- hydroxyl-covered monoclinic HfO₂(1̄11) with OH densities of 2.3 nm⁻² (terminal) and 2.3 nm⁻² (bridging), S atom (in ClOS; bonded to O and Cl, and to O of the surface) of reacted SOCl2 (split into ClOS (on Hf and O) and Cl (on Hf)), adsorbate coverage of 0.76 per nm²: r²SCAN on r²SCAN+rVV10 geometries (remark: other products may be lower) Bader atomic charge q(S) in the electronic ground state 2.25 e
- α-cristobalite SiO₂(101) surface with a single-silanol density of 4.9 nm⁻², reaction Hf-O-H* + ZnEt2 → Hf-O-ZnEt* + C2H6 (next cycle's ligand exchange; following O-H* + HfCl4 → O-HfCl3* + HCl and then O-HfCl3* + H2O → O-HfCl2(OH)* + HCl and then O-HfCl2(OH)* + H2O → O-HfCl(OH)2* + HCl and then O-HfCl(OH)2* + H2O → O-Hf(OH)3* + HCl; the grafted Hf is bonded to one O and one OH of the surface), A = 1.63 nm² per surface cell: transition-state theory on HSE06-D3(BJ)//r²SCAN+rVV10 (remark: r2SCAN+rVV10 missed its lab check on barriers) lg(r/s⁻¹) per free surface site, gas → TS, 1 Torr, 100 °C -0.7, lg(r/s⁻¹) per free surface site, gas → TS, 1 Torr, 200 °C -0.5, lg(r/s⁻¹) per free surface site, gas → TS, 1 Torr, 300 °C -0.3, lg(r/s⁻¹) per free surface site, gas → TS, 1 Torr, 400 °C -0.1, base-10 logarithm of the rate constant (s⁻¹) at 100 °C, with the adsorbed state as the initial state 2.5, base-10 logarithm of the rate constant (s⁻¹) at 200 °C, with the adsorbed state as the initial state 4.8
- amorphous 2:1:3 indium-gallium-zinc oxide, O atom (bonded to 1 In and 3 Zn; 2.88 Å from the defect) at an O vacancy (charge +2; the missing O was bonded to 2 In and 1 Zn; nearest metals Zn at 2.1 Å, In at 2.2 Å, In at 2.3 Å, In at 3.3 Å and Zn at 3.5 Å): r2SCAN (remark: not checked against measurements; a learned potential made the glass; without the cell's charged background, about 0.2 eV higher per unit of positive charge; with the core hole its sign may differ) initial-state O 1s core-level binding energy shift relative to the O average in the defect-free film 0.91 eV, O 1s binding energy shift without final-state effects, relative to the same atom in the absence of the defect 0.33 eV
- amorphous Ga₂O₃, O atom (bonded to 3 Ga; 3.46 Å from the defect) at an O vacancy (charge 0; the missing O was bonded to 3 Ga; nearest metals Ga at 1.3 Å, Ga at 1.8 Å, Ga at 1.9 Å, Ga at 3.2 Å and Ga at 3.4 Å): r2SCAN (remark: not checked against measurements; a learned potential made the glass; includes a lasting rearrangement of the glass; with the core hole its sign may differ) initial-state O 1s core-level binding energy shift relative to the O average in the defect-free film 0.15 eV, O 1s binding energy shift without final-state effects, relative to the same atom in the absence of the defect 0.14 eV
- O-site H (H_O) in an amorphous InGaZnO₄ model cooled at 270 K/ps, averaged over 3 sites with In2Zn2 surroundings: HSE06 (remark: a learned potential made the glass; not checked against measurements; the RPA puts such levels lower in energy; leaves out sites that trap nothing; some of its traps are shallow in r2SCAN, and may ionise in a larger cell) (1−/1+) level's depth below the conduction band minimum -0.63 eV, CTL (+1/-1) depth from the CBM, including any downhill hop at each charge -0.69 eV
- Al₂O₃ (amorphous, 7.2 surface OH per nm²), C atom (bonded to 3 H and C) of intact adsorbed HNEtMe, adsorbate coverage of 0.90 per nm²: r²SCAN ΔSCF on r²SCAN+rVV10 geometries (remark: one small patch, and a learned potential made the glass; the surface is metastable, as it has a lower form) C 1s core-electron binding energy (CEBE) from the adsorbate-free substrate's vacuum level on a scale anchored to one measured line 290.62 eV
- Ru-Al compound RuAl (space group Pm3̄m), uniaxial deformation normal to the (111) planes, Poisson effect suppressed: r2SCAN (remark: run without spin, though a magnetic state lies lower at the highest stress; past the first instability in r2SCAN) length of the most stretched Ru–Al bond at 18% tensile strain 3.046 Å, length of the most stretched Ru–Al bond at 21% tensile strain 3.124 Å, length of the most stretched Ru–Al bond at 24% tensile strain 3.201 Å, length of the most stretched Ru–Al bond at 27% tensile strain 3.279 Å, length of the most stretched Ru–Al bond at 30% tensile strain 3.356 Å, length of the most stretched Ru–Al bond at 33% tensile strain 3.434 Å
- Ni substituting for Al at the Σ7 (321)[-111] symmetric tilt grain boundary in CsCl-type NiAl, substituting for Al 2.1 Å from the boundary plane, one antisite atom per 0.92 nm²: r2SCAN (remark: not checked against measurements) energy of the segregated solute minus that of the solute on a substitutional site in bulk NiAl -0.52 eV
- zinc-blende Si₀.₅Ge₀.₅ (space group F4̄3m), Hf at the Si position, chemically ordered alloy, most stable configuration at every charge state: DD-r²SCAN (remark: not checked against measurements) triply degenerate eigenvalue of the elastic dipole tensor (q = 0, > 0 for dilatation of the crystal) 8.2 eV
- 4H-SiC, Pt at the C position, at the 2a Wyckoff position, CN = 4 (Si), d_avg = 1.89 Å, Δμ_i = 0 for all exchanged species, referenced to the pure elements: rev-vdW-DF2 with HSE06 band edges (remark: not converged with the cell's size; not checked against measurements) defect formation energy with E_F halfway between the VBM and CBM 4.05 eV, lowest-formation-energy charge state at midgap 2 e
- a-WO₃ with 4.1 OH/nm² (W native oxide model), reaction O-H* + MoO2Cl2 → O-MoO2Cl* + HCl at a full inhibitor layer of ethanol (bound by EtOH + OH* → C2H5O* + H2O; 3.4 per nm²), less one molecule per cell,, A = 1.46 nm² per cell: HSE06-D3(BJ)//r²SCAN+rVV10 (remark: not checked against measurements; one patch of a glass that a learned potential made) E(adsorbed products) − E(separated reactants) -0.54 eV, reaction energy from the separated reactants to the separated products -0.07 eV
- amorphous MoO₃ with an OH density of 4.1 nm⁻², as a model of native Mo oxide, reaction O-H* + Hf(OtBu)4 → O-Hf(OtBu)3* + tBuOH (Hf(OtBu)4 = tetrakis(tert-butoxo)hafnium), in-plane cell area 1.46 nm², pressure of the gas 10 Pa: transition-state theory on rev-vdW-DF2//r²SCAN+rVV10 (remark: this method missed its lab check on sticking probabilities; an upper limit; no saddle was found; one patch of a glass that a learned potential made; with estimated vibrations) log10 of the reaction probability at 250 °C 0.0
- lone palladium atom on a free-standing one-layer 1T-HfS₂ membrane with one missing S atom in the top face: HSE06+rVV10 on r²SCAN+rVV10 geometries (remark: the same calculation in r2SCAN+rVV10 missed its lab check) binding energy at the global-minimum site with respect to the free atom, positive if bound 4.90 eV, energy of the transition state for crossing the sheet, with the free atom as zero -2.21 eV, energy of the most strongly bound site measured from the adatom state on the pristine sheet -1.64 eV, ΔE_TS for passing through the sheet (ref. adatom on pristine sheet) 1.05 eV
- bare Ru(0001), C atom (bonded to 3 H and Al, and to Ru of the surface; C-Al 2.01 Å, C-surface Ru 2.54 Å; one of 2 alike) of intact adsorbed AlMe3, coverage 0.99 per nm²: PBEsol ΔSCF on r²SCAN+rVV10 geometries (remark: not checked against measurements; at best metastable, as a reacted form is lower) C 1s XPS chemical shift vs. gas-phase Al(CH3)3 (its C bonded to 3 H and Al), corrected by adding the work function of the surface without the adsorbate -0.87 eV
- gas-phase reaction Al(N(CH3)2)(C2H5)2 → AlH(N(CH3)2)(C2H5) + C2H4: PBE0-D3(BJ) (remark: the same calculation in ωB97M-V missed its lab check) Δ_rH(298 K) 130.7 kJ/mol, ΔS_reaction (T = 298 K, P = 1 bar) 147 J/(mol K)
- gas-phase reaction GeH3(OiPr) → GeH2 + iPrOH: ωB97M-V//PBE0-D3(BJ) (remark: not checked against measurements) ΔH_rxn at 298 K 162.3 kJ/mol, Gibbs energy change on reaction at 298 K and 1 bar 116 kJ/mol, Gibbs energy change on reaction at 500 K and 1 bar 83 kJ/mol, Gibbs energy change on reaction at 700 K and 1 bar 50 kJ/mol
- electron-impact dissociative attachment of SF₂Br gas forming SF₂ and Br⁻: PBE0-D3(BJ)//ωB97X-D3(BJ) (remark: not checked against measurements) thermodynamic threshold (T = 0 K) -2.44 eV
- gaseous Ru(CO)4(PF3)⁺, doublet, cation of: tetracarbonyl(trifluorophosphine)ruthenium: ωB97X-D3(BJ) E_ZPE 1.228 eV
- zinc-blende BAs, Mg diffusing interstitially, path: the lowest for long-range travel, charge +2: r2SCAN (remark: not checked against measurements) diffusion barrier at -1.5% volume change under isotropic (hydrostatic) strain 2.155 eV, diffusion barrier at +1.5% volume change under isotropic (hydrostatic) strain 2.047 eV, minimum hopping barrier among orientations at ε_biaxial = -2% in the (001) plane 2.204 eV, minimum hopping barrier among orientations at ε_biaxial = +2% in the (001) plane 1.982 eV, E_m under [110] uniaxial stress at -1% strain (most favourable orientation) 2.078 eV, E_m under [110] uniaxial stress at +1% strain (most favourable orientation) 2.026 eV
- bare W(110), O atom (in CO; bonded to C) of reacted CoCp(CO)2 (split into C6H5CoO (on W) and CO (on W)), coverage 0.88 per nm²: r²SCAN on r²SCAN+rVV10 geometries (remark: other products may be lower) Bader atomic charge q(O) in the electronic ground state -1.17 e, final-state partial charge on O from Bader analysis, including the charge of the core hole -0.76 e, adsorbate's uptake of Bader electrons in response to core ionisation (overstates the charge transfer) 1.02
- diamond cubic Si (space group Fd-3m), Cr on Si's site, net spin 2 μB at charge 0 and 3 μB at charge -1: r2SCAN (remark: may be a broken-symmetry spin state; one charge would lose its carrier to a band; such values missed their lab check) PL FWHM (0 K, hole capture, initial charge -1) 0.11 eV
- SiCl₃N(CH₃)₂(ads) → N(CH₃)₂(ads) + SiCl₃(ads) on NbSi₂(101̄2) with Si termination: RPBE//rev-vdW-DF2 (remark: not checked against measurements) reaction energy relative to isolated adsorbed species, without coadsorbate interactions -0.53 eV
- barium aluminum silicide (BaAl₂Si₂) (space group Cmcm), r²SCAN geometry, a < c < b setting: r²SCAN + Boltzmann transport with a constant relaxation time (remark: this method missed its lab check on Hall coefficients for a constant mean free path) normal Hall coefficient at 295 K (low field along a, negative for n-type conduction) 11.0 ×10⁻¹⁰ m³/C, 295 K ordinary Hall coeff. (low field, B along b, − for electrons, + for holes) -22.0 ×10⁻¹⁰ m³/C, ordinary part of the weak-field Hall coefficient at 295 K for H//c (R_H < 0 if electron-like) -0.898 ×10⁻¹⁰ m³/C, ordinary ⟨R_H⟩ (295 K, B → 0, orientation average) -3.99 ×10⁻¹⁰ m³/C
- the reaction Si3H8* + Cl* → SiH3SiH2SiH2* + HCl* on Si-terminated C49-TiSi2(021) (axes a < c < b): optB88-vdW//rev-vdW-DF2 (remark: the same calculation in rev-vdW-DF2 missed its lab check; an adsorbate has partly split) activation energy relative to the separately adsorbed reactants 1.94 eV
- Al-doped polar orthorhombic Hf₀.₅Zr₀.₅O₂ (Pca2₁) with Al on 6.25% of cation sites and charge-compensating vacancies on 1.56% of O sites, (111) film, ε_xx = ε_yy = -1%, single SQS cell (Hf₁₅Zr₁₅Al₂O₆₃): r²SCAN+rVV10 effective coordination number of aluminum 4.9, average bond length of Al 1.889 Å, effective coordination number of hafnium 6.6, average bond length of Hf 2.120 Å, effective coordination number of zirconium 6.5, average bond length of Zr 2.130 Å
- cleavage of hydrogen from surface-bound SiHI₂, with SiI₂ and H both staying adsorbed, on tetragonal WSi₂(112) terminated by silicon: r²SCAN+rVV10//rev-vdW-DF2 (remark: the same calculation in rev-vdW-DF2 missed its lab check; no saddle, as the path falls straight to the products) peak energy of the proposed reaction pathway with respect to the adsorbed reactant 0.31 eV
- (0001)-oriented β-Si₃N₄ with 6.0 NH₂ and 6.0 NH surface species per nm², band of the antisymmetric deformation of CH3 bonded to Si (2 modes per cell) at the reacting site after the step N-H* + SiMe2(NMe2)2 → N-SiMe(NMe2)2* + CH4, in-plane cell area of 1.5 nm²: PBEsol (remark: such values missed their lab check in r2SCAN+rVV10; the product may have lower forms) intensity-weighted harmonic frequency ΣI_iω_i/ΣI_i 1385 cm⁻¹
- (0001)-oriented wurtzite-type GaN between Hf(0001) electrodes at zero bias, 8 cation planes thick, hcp Hf strained to fit the film, single domain: r²SCAN+rVV10 (remark: not checked against measurements; an interface reacted) fraction of the bulk out-of-plane polarization retained at the center of the film 102 %
- MoCl adsorbed on Mo(110) precovered with 10.7 O per nm², 1.12 nm² cell: rev-vdW-DF2 (remark: this method missed its lab check on clean surfaces; the layer rearranges into a higher form than its reference, and a lower one may exist; the layer has a lower arrangement that the search missed) energy of formation from Mo(s), HCl(g) and H₂(g) -0.07 eV, change in adsorbate binding energy from the clean surface (positive = weakened, negative = strengthened) 0.66 eV
- gas-phase dissociative electron attachment e⁻ + RhCp(CO)(CNMe) → RhCp(CO)⁻ + CNMe, CNMe: methyl isocyanide: PBE0-D3(BJ)//ωB97X-D3(BJ) (remark: not checked against measurements) thermodynamic threshold (T = 0 K) 0.96 eV
- the reaction COH* → CO* + H* on Al/Ir-terminated IrAl(110): RPBE//rev-vdW-DF2 (remark: not checked against measurements) reaction energy relative to isolated adsorbed species, without coadsorbate interactions -1.59 eV
- elementary step CH₃Br* → CH₃* + Br* on the Si-terminated (210) surface of TiSi (cell with b < c < a): harmonic transition-state theory on rev-vdW-DF2 (remark: this method missed its lab check on barriers) log10 of the forward rate constant in s⁻¹ at 200 °C 5.0, log10 of the forward rate constant in s⁻¹ at 300 °C 6.3, log10 of the forward rate constant in s⁻¹ at 400 °C 7.3, log10 of the reverse reaction rate per site in s⁻¹ at unit coverages and 300 °C -2.9, reactive sticking coefficient at 300 °C (log10) -2.3